Calculated properties

Formula & Space group & Theory & Density ρ [g cm⁻³] & Mean NN distance [Å] & Cell length a [Å] & c lattice constant [Å] & Mean Si–neighbor distance (3 nearest neighbors) [Å] & measured \\
\hline
calcium metasilicate & R$\bar{3}$c, no. 167 & PBE & 2.705 & 1.749 & 5.452 & 16.62 & 1.590 & CaSiO3 (phase not stated): density 2.92 g/cm³ (given as specific gravity) \\